First-principles data

* TaN [P-6m2], Fe migration by the interstitial mechanism: optB86b-vdW on r²SCAN geometries magnetic moment of Fe at the transition state 0.44 μB
* Mo₃Si [#223], iron diffusion by exchange with a vacancy, occupying the Mo lattice site, associated with a missing Mo atom: RPBE on r²SCAN geometries local magnetic moment on Fe in the most stable configuration 1.61 μB